Simulation summary

We ran PBEsol on Al2SbAs (space group P-4m2) and found that its elastic constant C13 is 46.40 GPa, its elastic constant C33 is 91.85 GPa and its elastic constant C44 is 42.20 GPa. When MgHgS₂ (magnesium mercury sulfide) (space group R3m) is calculated with PBE, the elastic constant C13 is 35.00 GPa, the elastic constant C33 is 84.74 GPa and the elastic constant C44 is 14.98 GPa.